Computed values

We ran r²SCAN+rVV10//rev-vdW-DF2 on the reaction H2O* + F* → HF* + OH* on Ru(0001) (remark: not checked against measurements) and found that its energy change of the surface reaction, each species adsorbed on its own is 0.32 eV.